compound & case & functional & result \\
\hline
TiN(111) terminated by a full NH layer at the next N lattice sites & reaction N-H* + SiH(NMe2)3 → N-SiH(NMe2)2* + HNMe2 (first ligand exchange), slab model with a 0.93 nm² lateral cell & r2SCAN+rVV10 & transition-state interatomic distance of the H–N bond made in the reaction 1.05 Å; transition-state interatomic distance of the Si–N bond made in the reaction 2.48 Å; d(N–H) at the TS (bond cleaved) 2.12 Å; d(Si–N) at the TS (bond cleaved) 1.90 Å; lower-bound estimate of the transition structure's imaginary frequency 65 cm-1 \\
Si(100)-2×1 slab with one OH on every dimer atom on one side of the row and one H on every dimer atom on the other & reaction O-H* + O-Zr(C5H5)(NMe2)2* → (O)2Zr(C5H5)(NMe2)* + HNMe2 (later ligand exchange; following O-H* + ZrCp(NMe2)3 → O-Zr(C5H5)(NMe2)2* + HNMe2; the grafted Zr is bonded to one O of the surface), simulation box cross-sectional area: 1.18 nm2 & r2SCAN+rVV10 & TS bond length of the new H-N bond 1.08 Å; TS bond length of the new Zr-O bond 3.04 Å; TS bond length of the scissile O-H bond 1.50 Å; TS bond length of the scissile Zr-N bond 2.31 Å \\
hydroxylated α-Al2O3(0001), with 15.3 bridging OH per nm² & reaction O-H* + (O)2Zr(NEtMe)2* → (O)3Zr(NEtMe)* + HNEtMe (later ligand exchange; following O-H* + Zr(NEtMe)4 → O-Zr(NEtMe)3* + HNEtMe and then O-H* + O-Zr(NEtMe)3* → (O)2Zr(NEtMe)2* + HNEtMe; the grafted Zr is bonded to two O and one OH of the surface), simulation box cross-sectional area: 1.37 nm2 & r2SCAN+rVV10 & TS bond length of the new H-N bond 1.41 Å; TS bond length of the scissile O-H bond 1.15 Å; TS bond length of the scissile Zr-N bond 2.29 Å; lower bound on the imaginary barrier frequency ω‡ 742 cm-1 \\
hydroxylated ZnO(10-10) (wurtzite) with 3.0 terminal OH, 3.0 bridging OH and 3.0 H2O per square nanometre & reaction O-H* + Hf(NMe2)4 → O-Hf(NMe2)3* + HNMe2 (first ligand exchange), slab model with a 1.34 nm² lateral cell & r2SCAN+rVV10 & transition-state interatomic distance of the H–N bond made in the reaction 1.43 Å; transition-state interatomic distance of the Hf–O bond made in the reaction 2.19 Å; d(O–H) at the TS (bond cleaved) 1.12 Å; d(Hf–N) at the TS (bond cleaved) 2.17 Å; lower-bound estimate of the transition structure's imaginary frequency 138 cm-1 \\